Simulation summary

[HISS] Ag2SiSe3 (Cmc21), (100) facet, 6.0 Å film: theoretical band-gap energy = 2.89 eV
[GGA-PBEsol] B11 TiAu, (100) facet, 6.6 Å film: theoretical band-gap energy = 0.00 eV